- As1 Mn1 Pt1 (F4̄3m), AFM, alternating (001) planes: DFT-PBE total magnetic moment per atom 0.00 μ_B/atom
- Re1 S4 Sn1 (P2/m), cell parameters taken from SnReSe₄: rev-vdW-DF2 total magnetic moment per atom 0.15 μ_B/atom
- Al1 Cr2 Nb1 Se6 (R3), (0001) plane strained biaxially by +0.75%: DFT-PBEsol total magnetic moment per atom 0.40 μ_B/atom
- Fe1 O7 P2 Rb2 (P4̄2₁m): DFT (r2SCAN) total magnetic moment per atom 0.00 μ_B/atom